Simulation summary

With r2SCAN, we obtain for Ir2Ga3 in P-4c2, No. 116 a vF (rms) of 3.43 10⁵ m/s.
With r2SCAN, we obtain for TaNbN2 in P-6, No. 174 a vF (rms) of 5.89 10⁵ m/s, a plasma frequency along the a axis of 2.79 eV, a plasma frequency along the b axis of 2.79 eV and a c-axis plasma frequency of 2.95 eV.